Simulation summary

1. trigonal C1 Ta2 (P-3m1, trigonal), Cr diffusion via vacancies, substitutional on the Ta site, paired with V_Ta: DFT (r2SCAN) μ(Cr) in the lowest-energy state 2.56 μ_B, defect-induced volume change upon relaxation, lowest-energy state -5.1 Å^3, shortest Cr–C interatomic distance in the most stable configuration 2.11 angstrom